Calculated properties

| compound | symmetry | system | method | result | measured |
|---|---|---|---|---|---|
| As3N5 | C2/c | at 20 GPa | hybrid DFT (HSE06) | mean atomic volume 11.3 Å³/atom | - |
| InAl5As3P3 | P3m1 | - | DFT (r2SCAN) | D_calc 3.494 g/cm3; average nearest-neighbour interatomic distance 2.412 Å; unit cell dimension a 3.987 Å; lattice constant c 19.59 Å; ⟨d_NN⟩ (P site, 4-fold coordination) 2.406 Å | - |
| tin dioxide | P21/c | - | hybrid DFT (HSE06) | electron effective mass m* 0.26 m0 | SnO2 (P42/mnm): electron mass = 0.3 m_e (density-of-states) |
| LiNbRuPb | F-43m | - | PBEsol+DMFT | largest local d moment surviving at long times in the paramagnet 0.046 μ_B; maximum short-time (τ = 0) d-shell moment 1.728 μ_B | - |
| Ba5Sb2OSe | P4/mmm | - | MACE-MPA-0 (machine-learned potential) | mean atomic volume 38.0 Å³/atom | - |
| InGa5P6 | Pmm2 | - | DFT (PBEsol) | mean atomic volume 20.9 Å³/atom | - |
| TaRh3B | Pm-3m | - | vdW-DF2 | electronic density of states near the Fermi level (within about 0.2 eV) 1.546 states/eV per atom | - |
| Ni5Si | Cmmm | biaxial ε_∥ = +0.8%, (001) plane | DFT (r2SCAN) | magnetization M 0.29 Bohr magnetons per atom | - |
| Pb2YNbO6 | C2/m | same cell size and shape as Pb2LaNbO6 | DFT (PBEsol) | energy at which optical absorption first reaches 10 per micrometre 3.259 eV; optical reflectance for 589 nm light 22.81 %; RI at 589 nm 2.829; 589 nm extinction coefficient 0.000; RI at 193 nm 1.929; 193 nm extinction coefficient 1.611 | - |
| AuAg4In | Cmmm | - | r²SCAN+rVV10 | ΔE_f -0.09 eV/atom | - |
| DyCsSe2 | R-3m | - | DFT (PBEsol) | mean atomic volume 31.3 Å³/atom | - |
| WIr2Co | Ama2 | - | PBEsol+DMFT | largest local d moment surviving at long times in the paramagnet 0.311 μ_B; maximum short-time (τ = 0) d-shell moment 1.497 μ_B; effective mass enhancement 1.318 | - |
| HfVO4 | I41md | +1.5% uniaxial strain along [100] | DFT (PBEsol) | magnetization M 0.17 Bohr magnetons per atom | - |
| FeCo4Cu8 | C2/m | at 8 GPa | DFT (r2SCAN) | mean atomic volume 10.9 Å³/atom | - |
| BaRh2Sn | Pmmn | - | DFT (PBEsol) | electronic density of states near the Fermi level (within about 0.2 eV) 0.610 states/eV per atom; ΔE relative to R-3m 23.11 meV per atom | - |
| W3MoSe6Te2 | Pmm2 | - | HSE06@PBE | computed lowest direct band-gap energy E_dir 1.317 eV | - |